First-principles data

SiCl2N(C(CH3)(NCH(CH3)2))(CH(CH3)2)(ad) on the (100) face of CoSi ending in a mixed Co–Si layer
functional: rev-vdW-DF2
intramolecular N–Si bond length of the adsorbed species: 1.98 angstrom
longest Si-Cl bond length in the adsorbate: 2.13 angstrom

SiClN(C(CH3)(NCH(CH3)2))(CH(CH3)2) adsorbed on Ni-terminated δ-Ni2Si(100) (axes b < a < c)
functional: rev-vdW-DF2
intramolecular N–Si bond length of the adsorbed species: 1.82 angstrom
intramolecular Si–Cl bond length of the adsorbed species: 2.13 angstrom

SiHN(C(CH3)(NCH3))(CH3) adsorbed on Sc/Si-terminated ScSi(010) (axes c < a < b)
functional: rev-vdW-DF2
remark: the program warned about an electronic state
intramolecular N–Si bond length of the adsorbed species: 2.01 angstrom
intramolecular Si–H bond length of the adsorbed species: 1.59 angstrom

SiHN(C(CH3)(NCH3))(CH3) at the Ni/Si-terminated NiSi(111) surface
functional: rev-vdW-DF2
remark: the surface itself rearranges
intramolecular N–Si bond length of the adsorbed species: 1.91 angstrom
intramolecular Si–H bond length of the adsorbed species: 1.50 angstrom

SiI2N(C(CH3)(NCH3))(CH3) at the Co/Si-terminated CoSi2(110) surface
functional: rev-vdW-DF2
remark: some starts fell apart, so it may be short-lived
intramolecular N–Si bond length of the adsorbed species: 1.86 angstrom
longest Si-I bond length in the adsorbate: 2.75 angstrom